formula  symmetry  case  lab value  method  remark  magnetic moment [μB/atom]
Pb2NiWO6  Fm-3m  -1% uniaxial strain along [001]  -  DFT-HSE06  -  0.20
tetragonal La$_{2}$TiGaO$_{6}$  P4/mmm  -  -  WC  -  0.06
tetragonal SrAgMnAs$_{2}$  I$\bar{4}$m2  -  -  DFT-r2SCAN  -  0.80
CrNbO4  I-4m2  -  -  vdW-DF-C09  -  0.49
Fe2PtNi9  P4/mmm  -  -  DFT-PBE  -  0.98
ScBi2FeO6  R3  +2% biaxial strain in the (0001) plane  -  DFT-HSE06  -  0.50
tetragonal V$_{2}$O$_{2}$Te  I4$_{1}$md  -  -  DFT-PBEsol  -  0.56
ScMn3ZnO8  P63mc  -  -  DFT-r2SCAN  -  0.77
cubic SrCaScReO$_{6}$  F$\bar{4}$3m  -  -  LAK  -  0.00
trigonal Ba$_{5}$V$_{2}$Cr$_{3}$O$_{14}$  P3m1  -  -  DFT-r2SCAN  -  0.25
L12 Fe$_{3}$Pd  -  -  -  DFT-PBEsol  -  2.12
CrLaO2S  P4/mmm  at the lattice parameters of LaTiO2S  -  RPBE  -  0.59
hexagonal CoPd  P$\bar{6}$m2  -  CoPd (phase not stated): saturation moment per atom = 1.16 μB  LAK  -  1.09
monoclinic Mn$_{2}$OSe  C2  cell parameters taken from Cu$_{2}$OSe  -  DFT-r2SCAN  -  2.00
cubic Pt$_{4}$Mn$_{3}$Al  Im$\bar{3}$m  cell parameters taken from Ni$_{4}$Mn$_{3}$Al  -  optB88-vdW  -  1.40
CrMoN2  P-6m2  -  -  DFT-PBE  not the ground state  0.33
Li2MnNb2O7  I4/mmm  -  -  PBE+U  -  0.00
tetragonal Co$_{4}$NiAl$_{5}$  P4/m  -3.6% (001) biaxial strain  -  TPSS  -  0.12
trigonal CoCu$_{2}$Ni  P3m1  -  -  DFT (LDA)  -  0.51
orthorhombic CoPtCu$_{2}$  Pmmm  -  -  DFT-PBEsol  -  0.51
tetragonal Li$_{2}$NiFeO$_{4}$  I$\bar{4}$m2  -  -  DFT-PBEsol  -  0.45
orthorhombic Hf$_{2}$CoNi$_{3}$Si$_{4}$  C222  -3% strain along [100], no Poisson relaxation  -  DFT-PBEsol  -  0.05
niobium molybdenum rhenium sulfide NbMo2ReS8  P-6m2  -2.25% (0001) biaxial strain  -  DFT-PBEsol  -  0.00
BaCo2As2  I4/mmm  +1.5% biaxial strain in the (001) plane  -  DFT-PBE  -  0.15